BN [P63/mmc], temperature: 300, bands: hse06, carriers: holes, doping: 19 by AMSET (r²SCAN's bands fitted to HSE06's, with spin-orbit coupling) → peak power factor with holes at 300 K by AMSET along the best axis 91.7 μW/(cm K²), peak figure of merit with holes at 300 K for an assumed lattice 1.25